Computed values

We ran r²SCAN with HSE06's shift on amorphous Si64Al18Y18 oxynitride with 14% N (remark: a learned potential made the glass) and found that its calculated optical gap E_opt from Tauc extrapolation is 5.59 eV and its n(633 nm) is 1.702.
When amorphous Zr85La15 oxynitride with 30% N is calculated with r²SCAN with HSE06's shift (remark: a learned potential made the glass), the calculated optical gap E_opt from Tauc extrapolation is 3.36 eV and the n(633 nm) is 2.391.
We ran r2SCAN on a-(Ta₂O₅)₀.₃₉₈(Al₂O₃)₀.₁₉₅(La₂O₃)₀.₁₇₇(SiO₂)₀.₂₃ (remark: a learned potential made the glass) and found that its energy of formation per atom is -3.154 eV/atom.
We ran r²SCAN with HSE06's shift on amorphous Mg38B31Si31 oxide (remark: a learned potential made the glass) and found that its calculated optical gap E_opt from Tauc extrapolation is 6.43 eV and its n(633 nm) is 1.558.
When a-Ge₃₅Te₆₅ (at.%) is calculated with HSE06 (remark: a learned potential made the glass), the calculated electronic band gap ignoring tail states is 1.21 eV.
We ran r2SCAN on Co₆₈Mo₁₀P₂₂ metallic glass (at.%) (remark: a learned potential made the glass) and found that its material density is 8.238 g/cc, its mean coordination number (MCN) is 11.9, its mean bond length is 2.511 Å and its ΔE_form is -0.110 eV/atom.
We ran r²SCAN with HSE06's shift on a-Ge₁₈Sb₈Te₉Se₆₅ (at.%) (remark: a learned potential made the glass; this method failed a lab check: Tauc gap, between like materials) and found that its calculated optical gap E_opt from Tauc extrapolation is 1.51 eV.
When a-(SiO₂)₀.₇₉(ZrO₂)₀.₂₁ is calculated with r²SCAN with HSE06's shift (remark: a learned potential made the glass), the calculated optical gap E_opt from Tauc extrapolation is 5.91 eV and the n(633 nm) is 1.573.
We ran r²SCAN+rVV10 on a-(Bi₂O₃)₀.₅₃₈(PbO)₀.₃₂₃(TeO₂)₀.₁₃₈ (remark: a learned potential made the glass) and found that its material density is 7.985 g/cc, its E-modulus is 33.4 GPa, its avg. CN of cations is 4.67, its mean bond length is 2.260 Å and its ΔE_form is -1.24 eV/atom.
When a-(HfO₂)₀.₉₀₇(Lu₂O₃)₀.₀₉₃ is calculated with r²SCAN with HSE06's shift (remark: a learned potential made the glass), the calculated optical gap E_opt from Tauc extrapolation is 5.47 eV and the n(633 nm) is 2.060.
When amorphous Si15Ga12S73 is calculated with r²SCAN+D3 (remark: a learned potential made the glass), the energy of formation per atom is -0.438 eV/atom.
When amorphous Ge26Ag10Se37Te27 is calculated with r²SCAN+rVV10 (remark: a learned potential made the glass), the material density is 5.313 g/cc, the E-modulus is 25.4 GPa, the mean coordination number (MCN) is 3.07, the mean bond length is 2.583 Å and the ΔE_form is -0.0726 eV/atom.
When amorphous Sb19Ge14S47Te20 is calculated with r2SCAN (remark: a learned potential made the glass), the ε(0) is 16.2.
We ran r²SCAN with HSE06's shift on amorphous La60Ti40 oxide (remark: a learned potential made the glass) and found that its calculated optical gap E_opt from Tauc extrapolation is 4.53 eV and its n(633 nm) is 2.139.
When a-(Nb₂O₅)₀.₄₁₃(La₂O₃)₀.₂₄(HfO₂)₀.₃₄₇ is calculated with r²SCAN with HSE06's shift (remark: a learned potential made the glass), the calculated optical gap E_opt from Tauc extrapolation is 4.48 eV and the n(633 nm) is 2.121.
When a-(Ga₂O₃)₀.₃₃₃(GeO₂)₀.₂₆₇(WO₃)₀.₂₆₇(SiO₂)₀.₁₃₃ is calculated with r²SCAN+rVV10 (remark: a learned potential made the glass), the material density is 4.718 g/cc, the E-modulus is 60.4 GPa, the avg. CN of cations is 4.51, the mean bond length is 1.828 Å and the ΔE_form is -2.07 eV/atom.